| Compound | Space group | Functional | Result |
|---|---|---|---|
| B2 Ru3 Tm1 | P6/mmm | r²SCAN | shortest Ru–B distance 2.18 Å; Tm–Tm nearest-neighbor distance 3.01 Å |
| Bi2 Cl12 Cs4 Cu1 | C2/m | r²SCAN+rVV10 | shortest Cu–Cl distance 2.31 Å; shortest Bi–Cl distance 2.55 Å; shortest Cs–Cl distance 3.64 Å |
| NpCm2N4 | Pbam | r²SCAN | shortest Np–N distance 2.05 Å; closest curium–nitrogen separation 2.37 Å |
| La3Ni2RhSn3 | P-62m | r²SCAN | shortest Rh–Sn distance 2.80 Å; shortest Ni–Sn distance 2.86 Å; shortest La–Ni distance 3.07 Å |
| CdC10N2H8Br2 | Cmmm | r²SCAN+rVV10 | shortest H–C distance 1.08 Å; shortest N–C distance 1.34 Å; C–C nearest-neighbor distance 1.38 Å; shortest N–Cd distance 2.33 Å; shortest Cd–Br distance 2.79 Å |
| Rb2LaGdO4 | P-3m1 | r²SCAN | shortest Gd–O distance 2.38 Å; shortest La–O distance 2.44 Å; shortest Rb–O distance 2.96 Å |
| Ge1 Pt2 Sr2 | Fdd2 | r²SCAN | shortest Pt–Ge distance 2.54 Å; shortest Sr–Pt distance 3.12 Å |
| Dy1 Ni4 P2 | P42/mnm | r²SCAN | shortest Ni–P distance 2.29 Å; shortest Dy–P distance 2.79 Å |